First-principles data

compound, space group, case, functional, remark, surface energy [J/m2]
SnS(100), I4/m, 5.5 Å thick film, PBEsol, -, 0.1
K2TeBr4I2(001), C2/m, 19.3 Å thick film, PBEsol, -, 0.1
LiUN2(001), I4_1/amd, 13.8 Å thick film, SevenNet-l3i5 (machine-learned potential), -, 0.6
Ga3NAsSb(100), Imm2, 5.6 Å thick film, HISS, doubtful: it includes the strain energy of another functional's geometry, 0.6
BaAg2SiSe2Te2(100), C2, 14.7 Å thick film, r²SCAN, -, 0.2
Y2Pt, Pnma, "(001) surface, 8.7 Å film", PBEsol, -, 1.1
HfPd6Zn5(010), Cmmm, 6.0 Å thick film, HSE06, doubtful: it includes the strain energy of another functional's geometry, 1.3
Y6SiTe3S2(010), C2/m, 12.2 Å thick film, r²SCAN, -, 0.9
AgCu9, Cmmm, "(100) surface, 7.3 Å film", r²SCAN, -, 1.6
Ni3In, P63/mmc, "(0001) surface, 4.2 Å film", optB88-vdW, doubtful: it includes the strain energy of another functional's geometry, 1.6
RuRh4Al5, P4/mmm, "(110) surface, 8.4 Å film", BEEF-vdW, doubtful: it includes the strain energy of another functional's geometry, 2.1
Al3AsSb2(10-10), P6_3mc, 11.0 Å thick film, r²SCAN, -, 0.6
SrRhPdP2(100), I-4m2, 8.3 Å thick film, PBEsol, -, 1.0
Ca3Pt4Si2(010), C2/m, 8.5 Å thick film, SevenNet-0 (machine-learned potential), -, 1.0
TlFeBr3(001), Pnma, 15.1 Å thick film, HSE06, -, 0.1
Ca4N2BrI, R-3m, "(11-20) surface, 7.4 Å film", HSE06, -, 0.7
LuPb2, I4/mmm, "(100) surface, 11.5 Å film", PBEsol, -, 0.8
In2STe2, Imm2, "(100) surface, 8.7 Å film", rev-vdW-DF2, doubtful: it includes the strain energy of another functional's geometry, 0.4
Cs2ReFBr5(100), I4mm, 3.7 Å thick film, r²SCAN, not the ground state, 0.1
SrCO3(010), P2_1/m, 5.1 Å thick film, LDA, doubtful: it includes the strain energy of another functional's geometry, 0.9
NbAlC, P4/nmm, "(110) surface, 6.6 Å film", r²SCAN+rVV10, -, 1.3
Pt2Ni, I4/mmm, "(100) surface, 8.1 Å film", MEAM (force field), -, 2.1
NbWMo(001), C2/m, 9.0 Å thick film, r²SCAN+SOC, doubtful: it includes the strain energy of another functional's geometry, 3.2
Ba2La4Sb3O2(101), I4/mmm, 9.7 Å thick film, MACE-MPA-0 (machine-learned potential), -, 0.6